Task: estimate the r2SCAN with HSE06 band edges result for O-site As (As_O) in α-tellurium(IV) oxide (P41212, no. 92) (remark: the host's gap may be too narrow; this method missed its lab check).
Answer: transition level above valence band (+3/+1) 2.17 eV, transition level below conduction band (+3/+1) 2.00 eV, transition level above valence band (+1/-1) 2.29 eV and transition level below conduction band (+1/-1) 1.88 eV

Q: What does ωB97M-V//ωB97X-D3(BJ) give for the gas-phase ion-pair formation e⁻ + 4-NCC6H4NH2 → C6H6N⁺ (SMILES Nc1cc[c]cc1) + CN⁻ + e⁻ (parent molecule: 4-aminobenzonitrile) (remark: not checked against measurements)?
A: The thermochemical threshold energy at 0 K is 9.56 eV.